Computed values

r2SCAN+rVV10 gives Ac1 Al1 Ba1 S4 (P2_1/m) a field gradient Vzz (Ba) of -4.58 ×10²¹ V/m², a field gradient's asymmetry (Ba) of 0.51, a quadrupole coupling size (Ba) of 26.1 MHz, a highest NQR line (Ba) of 13.6 MHz, a field gradient Vzz (Al) of -0.62 ×10²¹ V/m² and a field gradient's asymmetry (Al) of 0.31. r2SCAN+rVV10 gives Ce1 Hg1 Rb1 Se3 (Cmcm) a field gradient Vzz (Rb) of -0.43 ×10²¹ V/m², a field gradient's asymmetry (Rb) of 0.71, a quadrupole coupling size (Rb) of 1.40 MHz and a highest NQR line (Rb) of 0.759 MHz. r2SCAN meta-GGA predicts that Cu1 Ge1 La1 N1 (P4/nmm) has a field gradient Vzz (N) of 2.32 ×10²¹ V/m², a field gradient's asymmetry (N) of 0.00, a quadrupole coupling size (N) of 1.14 MHz and a highest NQR line (N) of 0.858 MHz. r2SCAN meta-GGA gives Fe1 Ge3 Pt4 Y2 (P-4m2) a field gradient Vzz (Y) of -2.46 ×10²¹ V/m², a field gradient's asymmetry (Y) of 0.94, a field gradient Vzz (Fe) of -2.15 ×10²¹ V/m² and a field gradient's asymmetry (Fe) of 0.00. r2SCAN meta-GGA gives Ge1 S2 Se1 Y4 (P2/m) a field gradient Vzz (Ge) of -0.50 ×10²¹ V/m², a field gradient's asymmetry (Ge) of 0.95, a quadrupole coupling size (Ge) of 2.35 MHz, a highest NQR line (Ge) of 0.362 MHz, a field gradient Vzz (Se) of -2.67 ×10²¹ V/m² and a field gradient's asymmetry (Se) of 0.92. r2SCAN meta-GGA gives YNi5Ga7 (Imm2) a field gradient Vzz (Y) of 3.06 ×10²¹ V/m² and a field gradient's asymmetry (Y) of 0.75. r2SCAN meta-GGA gives La2 Pd1 Rh2 (Immm) a field gradient Vzz (La) of 5.74 ×10²¹ V/m², a field gradient's asymmetry (La) of 0.57, a quadrupole coupling size (La) of 28.6 MHz, a highest NQR line (La) of 5.92 MHz, a field gradient Vzz (Rh) of 15.4 ×10²¹ V/m² and a field gradient's asymmetry (Rh) of 0.20. r2SCAN+rVV10 gives Au2 Ni1 Sb6 (P-31m) a field gradient Vzz (Ni) of -3.15 ×10²¹ V/m², a field gradient's asymmetry (Ni) of 0.00, a quadrupole coupling size (Ni) of 12.3 MHz, a highest NQR line (Ni) of 6.17 MHz, a field gradient Vzz (Sb) of -7.43 ×10²¹ V/m² and a field gradient's asymmetry (Sb) of 0.62. r2SCAN meta-GGA gives As1 Mn1 Ni5 (P4/mmm) a field gradient Vzz (Mn) of -0.65 ×10²¹ V/m², a field gradient's asymmetry (Mn) of 0.00, a quadrupole coupling size (Mn) of 5.15 MHz, a highest NQR line (Mn) of 1.54 MHz, a field gradient Vzz (As) of 3.25 ×10²¹ V/m² and a field gradient's asymmetry (As) of 0.00. r2SCAN meta-GGA predicts that Ag1 F8 Sr1 Zn2 (I-4) has a field gradient Vzz (Ag) of -30.4 ×10²¹ V/m², a field gradient's asymmetry (Ag) of 0.00, a field gradient Vzz (Sr) of -0.44 ×10²¹ V/m², a field gradient's asymmetry (Sr) of 0.00, a quadrupole coupling size (Sr) of 3.24 MHz and a highest NQR line (Sr) of 0.539 MHz. r2SCAN meta-GGA predicts that B14 Mg1 Y1 (Imma) has a field gradient Vzz (Y) of 7.44 ×10²¹ V/m², a field gradient's asymmetry (Y) of 1, a field gradient Vzz (Mg) of 3.16 ×10²¹ V/m², a field gradient's asymmetry (Mg) of 0.99, a quadrupole coupling size (Mg) of 15.2 MHz and a highest NQR line (Mg) of 4.03 MHz. r2SCAN meta-GGA predicts that ordered Mg1.5Zn0.5Ga (Ibam) has a field gradient Vzz (Zn) of 1.46 ×10²¹ V/m², a field gradient's asymmetry (Zn) of 0.43, a quadrupole coupling size (Zn) of 4.32 MHz, a highest NQR line (Zn) of 1.25 MHz, a field gradient Vzz (Ga) of -4.72 ×10²¹ V/m² and a field gradient's asymmetry (Ga) of 0.15.